When the reaction Pt(CH3)2(Cp)* → Pt(CH3)(Cp)* + CH3* on Si-terminated PtSi(011) (axes b < a < c) is calculated with harmonic transition-state theory on r2SCAN+rVV10//rev-vdW-DF2 (remark: the same calculation in rev-vdW-DF2 missed its lab check on barriers), the log10 of the forward rate constant in s⁻¹ (200 °C) is 7.6, the log10 of the forward rate constant in s⁻¹ (300 °C) is 8.5 and the log10 of the forward rate constant in s⁻¹ (400 °C) is 9.1. When In_P defect close to the pseudomorphic In0.5Ga0.5As-on-InP(001) interface (5.2 Å into the InP from interface 1, at a site bonded to 4 In, Fermi level at the VBM of In0.5Ga0.5As, against tetragonal In and black P) is calculated with HISS (remark: one site in one model; not converged with the cell's size; a hybrid's energy for a metal is a doubtful reference; not checked against measurements), the formation energy (charge +2) is 3.03 eV.